DFT results

thortveitite-type indium digermanate by HSE06 hybrid DFT → formation energy -1.69 eV atom⁻¹
In2AlS4 (Imma) by r2SCAN+rVV10 → formation energy -0.83 eV atom⁻¹